compound & space group & functional & result \\
\hline
P8O15 & R3 & r²SCAN+D4 & enthalpy of formation -1.84 eV atom⁻¹ \\
Ra2MgF6 & I4/mmm & an optimally tuned hybrid (PBE-based, with a spin-orbit correction) & calculated energy difference ΔE$_g$ between the smallest direct and fundamental band gaps using the optimally tuned (OT) hybrid 0.00 eV \\
Ir2 Ta1 Zr1 & Cmcm, no. 63 & GGA-PBE & V/N 17.8 Å³/atom \\
F6 Si1 Sr1 & R$\bar{3}$m, no. 166 & HSE & V/N 11.9 Å³/atom \\
Gd1 Na3 O3 & Pmmm, no. 47 & r²SCAN & enthalpy of formation -2.22 eV atom⁻¹ \\
SrFeScO4 & C2/m & r²SCAN+U+rVV10 & crystal density 5.02 g/cc \\
Bi3 Fe4 La1 O12 & R3c, no. 161 & r²SCAN linear response & linear-response magnon bandwidth W 106 meV; linear-response Curie–Weiss temperature Θ$_{CW}$ -886 K; spin-wave velocity v$_{sw}$ from linear-response theory 36.9 km/s \\
I3 La1 & Cmcm, no. 63 & r²SCAN & V/N 41.5 Å³/atom \\
As1 Co10 O16 & P2/m, no. 10 & r²SCAN+U & V/N 9.8 Å³/atom \\
fergusonite erbium niobate & - & HSE & crystal density 7.50 g/cc; energy relative to the most stable decomposition products -97 meV atom⁻¹ \\
AlHTe & Pmn21 & HSE & calculated band-gap energy 3.78 eV \\
K2CoCl4 & P21/m & r²SCAN+U & calculated min. direct gap 3.74 eV \\
elpasolite Rb$_2$KCuF$_6$ & - & r²SCAN & magnetic moment 0.00 μB/atom \\
Ag1 B1 Cs1 Te2 & C222, no. 21 & r²SCAN+rVV10 & enthalpy of formation -0.32 eV atom⁻¹ \\
NaLu2HF6 & C2/m & HSE & calculated band-gap energy 6.91 eV \\
Co2 O7 Rb5 & Fmm2, no. 42 & r²SCAN+U & crystal density 3.54 g/cc; energy relative to the most stable decomposition products 81 meV atom⁻¹ \\